| compound | symmetry | case | method | remark | result |
|---|---|---|---|---|---|
| Cd3HgZn2S6 | Cm | - | LAK | - | hole eff. mass (directional harmonic avg.) 0.475 mₑ |
| Al2Mg3N4 | C2/c | -1.2% [100] uniaxial strain | PBE | doubtful | hole eff. mass (directional harmonic avg.) 0.727 mₑ |
| wurtzite AlN | P63mc | +0.5% biaxial strain in the (10-10) plane | MS2 | - | hole eff. mass (directional harmonic avg.) 0.645 mₑ |
| P2PbSn | R3m | - | LDA | - | hole eff. mass (directional harmonic avg.) 0.383 mₑ |
| SSe3SnZr | P3m1 | under biaxial strain of +2.4% in the (0001) plane, other dimensions fixed | PBEsol | - | hole eff. mass (directional harmonic avg.) 0.662 mₑ |
| HfO6Pb2Sn | P4/mmm | - | r2SCAN+rVV10 | doubtful | hole eff. mass (directional harmonic avg.) 1.614 mₑ |
| Cd3Mg2Te6Zn | C222 | under uniaxial strain of +1% in the [100] direction, other dimensions fixed | r2SCAN | - | hole eff. mass (directional harmonic avg.) 0.365 mₑ; E_strained − E_unstrained 0.445 meV/atom; uniaxial tensile stress (negative in compression) 0.534 GPa |
| AlBN2 | Pmm2 | - | r2SCAN | doubtful | hole eff. mass (directional harmonic avg.) 1.102 mₑ |
| BaMgO7Se2 | Ama2 | - | PBE | doubtful | hole eff. mass (directional harmonic avg.) 1.962 mₑ |
| O9TeW2 | Cmmm | - | PBE | doubtful | hole eff. mass (directional harmonic avg.) 1.531 mₑ |
| SiO2 | P6222 | +0.75% shear strain between [1-100] and [11-20] | PBE+D3(BJ) | doubtful | hole eff. mass (directional harmonic avg.) 3.012 mₑ |
| AlB7N8 | Imm2 | at 2 GPa | PBE+D3(BJ) | doubtful | hole eff. mass (directional harmonic avg.) 1.286 mₑ |
| BiScO3 (bismuth scandium oxide) | R3c | (0001) biaxial strain, ε = -1% | LDA+SOC | doubtful | hole eff. mass (directional harmonic avg.) 1.772 mₑ |
| cubic ZrO2 | Fm-3m | - | RPBE | - | hole eff. mass (directional harmonic avg.) 0.713 mₑ |
| AlGa5N6 | Cm | -3.6% [010] uniaxial strain | LAK | - | hole eff. mass (directional harmonic avg.) 0.562 mₑ |
| Al6Sb5As | Pm | -1.5% uniaxial strain along [100] | LDA | - | hole eff. mass (directional harmonic avg.) 0.181 mₑ |